DFT results

[DFT-PBEsol] scandium and tungsten co-doped ZrO2, monoclinic P21/c polymorph, 12.5% and 6.25% of cation sites respectively, cell and ions relaxed to zero stress, single Zr26Sc4W2O64 SQS cell (remark: not checked against measurements): direction-averaged optical permittivity = 5.43
[DFT-r2SCAN] ZrO2:Se in the polar Pca21 orthorhombic phase, 3.12% anion-site substitution, no external stress, supercell composition Zr32O62Se2 (remark: not checked against measurements): direction-averaged optical permittivity = 5.36
[r2SCAN+rVV10] monoclinic (P21/c) Hf0.25Zr0.75O2 with Ba on 3.12% of the cation sites and compensating vacancies on 1.56% of the O sites, stress-free, one quasi-random Zr24Hf7BaO63 cell (remark: not checked against measurements): direction-averaged optical permittivity = 4.81
[DFT (LDA)] tetragonal (P42/nmc) HfO2 co-doped with 12.5 at.% Al and 6.25 at.% Mo (cation basis), cell and ions relaxed to zero stress, single Hf26Al4Mo2O64 SQS cell (remark: not checked against measurements; the tetragonal cell is distorted, and is tetragonal only on average): direction-averaged optical permittivity = 5.20
[DFT (LDA)] Eu-substituted polar orthorhombic ZrO2 with Eu on 6.25% of cation sites and 1.56% of the O sites vacant to compensate it, cell and ions relaxed to zero stress, single Zr30Eu2O63 SQS cell (remark: not checked against measurements): direction-averaged optical permittivity = 5.41
[DFT-PBEsol] N/Cl anion-codoped Pca21 ZrO2, N on 3.12% and Cl on 3.12% of the anion sublattice, no external stress, supercell composition Zr32O60N2Cl2 (remark: not checked against measurements): direction-averaged optical permittivity = 5.70
[DFT-HSE06] La-substituted HfO2 in the monoclinic P21/c structure (12.5% of cation sites, filled layer by layer in adjacent planes normal to the polar phase's c axis) with charge-balancing vacancies on 3.12% of the O sublattice, no external stress, supercell composition Hf28La4O62 (remark: not checked against measurements): direction-averaged optical permittivity = 4.22
[DFT (LDA)] P21/c ZrO2 with 12.5% of the cations replaced by Eu, charge-balanced by O vacancies at 3.12% site concentration, cell and ions relaxed to zero stress, single Zr28Eu4O62 SQS cell (remark: not checked against measurements): direction-averaged optical permittivity = 5.14